DFT results

At the r2SCAN+rVV10 level, the (110) surface of Rh2ZnTe in Fm-3m shows a work function of 4.6 eV.

At the r²SCAN level, a (121) slab of Ca5Al2 in Ibam, #72 shows a work function of 2.5 eV.

According to r²SCAN, a (105) slab of Pt7Si2Bi in I4/mmm, #139 has a work function of 4.8 eV.

According to r²SCAN, a (001) slab of Pr2Ru3Ge5 in P4/mnc, #128 has a work function of 3.9 eV.

At the r²SCAN level, a (10-13) slab of ThAgZn in P6_3/mmc, #194 shows a work function of 3.5 eV.

At the GGA-PBEsol level, a (100) slab of Ta3W8N18 in Amm2, #38 shows a work function of 6.8 eV.

According to r²SCAN, the (211) surface of CaRuGe3 in Pm-3n has a work function of 3.9 eV.

According to r²SCAN, the (112) surface of CaPd2Ga2 in P4/nmm has a work function of 4.0 eV.